First-principles data

| Formula | Symmetry | Method | Remark | E$_{form}$ [eV per atom] |
|---|---|---|---|---|
| TiMo2CrB4 | Amm2 | GGA-PBE | - | -0.64 |
| Hf2ZrSn3N8 | P1 | GGA-PBEsol | doubtful | -0.60 |